{"formula": "ordered In0.4Al0.6As", "sg": "#8", "xc": "PET-MAD-S 1.6 (machine-learned potential)", "elastic Debye temperature [K]": 308.6}
{"formula": "Sr3Zn6Ga3Pb2Ge", "sg": "#42", "xc": "GGA-PBEsol", "volume [Å³/atom]": 21.6}
{"formula": "tetragonal calcium wolframate", "case": "Ru dopant on a Ca site (Ru_Ca), sublattice concentration 1/8", "xc": "GGA-PBEsol", "net spin moment of the cell [μB]": 4, "largest spin moment on one atom [μB]": 2.982}
{"formula": "ordered Ga1.5Al0.5NP(11-20) slab", "sg": "#160", "case": "film thickness 7.0 Å", "xc": "r2SCAN+SOC", "electron affinity [eV]": 4.22}